Calculated properties

DFT-HSE06 predicts that Fe6ZnGe (No. 123) (remark: doubtful: it relaxed to a cell whose proportions differ from the given one's by over 8%) has a magnetization M of 2.15 Bohr magnetons per atom.

MACE-MPA-0 (machine-learned potential) gives BeAg2SnTe3Se (No. 1) an average volume per atom of 29.4 A^3/atom.

DFT-PBEsol gives CuY3N2S2 (No. 115) an average volume per atom of 19.8 A^3/atom.

PET-MAD-S 1.6 (machine-learned potential) predicts that Al4NP2Bi (No. 115) has an incompressibility of 82 GPa.

SCAN predicts that HfAuZn2 (F-43m) has a formation energy per atom of -0.39 eV atom⁻¹.

rVV10 predicts that SiGeS4 (No. 88) has a formation energy per atom of -0.56 eV atom⁻¹.

optB88-vdW gives La2AgSi (No. 47) a near-Fermi-level density of states (DOS, window half-width ≈ 0.2 eV) of 0.806 states/eV per atom and an average Fermi velocity of 3.286 10⁵ m/s.

DFT-r2SCAN predicts that wurtsalt ZnZrN2 (+1.5% equibiaxial strain in (0001)) has an average volume per atom of 12.6 A^3/atom.

DFT-r2SCAN predicts that Mg2Ge2PAs3 (No. 5) has a hole effective mass (harmonic mean over directions) of 0.229 m0.

DFT-r2SCAN gives SrCaPt3Zn (R3m) (+1.5% uniaxial strain along [1-100], other dimensions held) a lowest optical-branch frequency at the BZ center (negative for an imaginary mode) of 75.53 1/cm.

HSE12 gives Sc3GeSe2 (No. 71) (-1.5% axial strain in the [100] direction) a calculated E_g of 0.00 eV.

DFT-PBEsol gives Ti3HfIn2 (No. 123) a formation energy per atom of -0.14 eV atom⁻¹.

DFT-r2SCAN predicts that AlBAsSb (No. 160) has an a of 3.870 Å, a c-axis lattice parameter of 19.67 Å, a ρ_calc of 4.577 g/cm^3 and an avg. NN distance r_NN of 2.331 Å.

DFT-HSE06 predicts that PtIrSi (No. 129) (same cell size and shape as PtNiSi) has a near-Fermi-level density of states (DOS, window half-width ≈ 0.2 eV) of 0.281 states/eV per atom.

DFT-PBEsol gives MgZrFe4 (No. 216) a lowest optical-branch frequency at the BZ center (negative for an imaginary mode) of 187.2 1/cm.

PBEsol+D3(BJ) predicts that MgGa2Se4 (P-42m) (remark: doubtful) has a hole effective mass (harmonic mean over directions) of 0.829 m0.

DFT-HSE06 gives InAlSb2 (No. 115) (-0.8% equibiaxial strain in (001)) a lowest optical-branch frequency at the BZ center (negative for an imaginary mode) of 40.49 1/cm.

DFT-r2SCAN predicts that VIr3 (Pm-3m) has a near-Fermi-level density of states (DOS, window half-width ≈ 0.2 eV) of 0.484 states/eV per atom, an average Fermi velocity of 5.198 10⁵ m/s, an isotropically averaged Drude plasma energy of 5.582 eV and a direction-averaged ρλ of 10.75 10⁻¹⁶ Ω m².

DFT-PBEsol predicts that K5AuP2 (No. 166) has an incompressibility of 22 GPa.

DFT-PBEsol gives Co2FeSn (No. 123) a formation energy per atom of 0.04 eV atom⁻¹.

DFT (LDA) gives FePt2Ni (No. 123) (+0.5% equibiaxial strain in (001)) an average volume per atom of 12.9 A^3/atom.

SevenNet-0 (machine-learned potential) gives Mg2Zn2STe3 (Pmm2) a formation energy per atom of -0.77 eV atom⁻¹.

HSE06+D3(BJ) gives CaICl (calcium chloride iodide) (No. 12) an average volume per atom of 32.8 A^3/atom.

HSE06+D3(BJ) predicts that IBr (P21/c) (remark: doubtful: it relaxed to a cell whose proportions differ from the given one's by over 8%) has a calculated E_g of 2.61 eV.